Within evGW0@PBEsol, Cs3K2AgSb2 in R-3m (-3.6% equibiaxial strain in (10-10), other strain components zero) is found to have a calculated min. direct gap of 2.458 eV.

Within PBEsol, CdSnZn2Te4 in I-4 (biaxial ε∥ = +0.75%, (001) plane) is found to have a calculated min. direct gap of 1.309 eV.

GeI3 in R-3 (+3% biaxial strain in the (10-10) plane) was studied in evGW0@r²SCAN, where its calculated min. direct gap equals 4.469 eV.

Within HSEsol, IrSiP in Pmn21 (+1.5% equibiaxial strain in (010), other strain components zero) is found to have a calculated min. direct gap of 1.213 eV.

AgC4N3 in Ima2 (+1.6% biaxial strain in the (010) plane, other dimensions held) was studied in HSE06+D3(BJ), where its calculated min. direct gap equals 4.835 eV.

ordered Sr0.5Ca0.5O in P-3m1 was studied in HSE06, where its calculated min. direct gap equals 4.790 eV.

Within B1WC, tribromofluoromethane in Pnma (P = 6 GPa) is found to have a calculated min. direct gap of 4.621 eV.

krypton in Fm-3m (P = 6 GPa) was studied in M08-SO, where its calculated min. direct gap equals 10.73 eV. Experiment gives Kr (solid, Fm-3m) at ambient pressure a band gap of 11.6 eV (single crystal).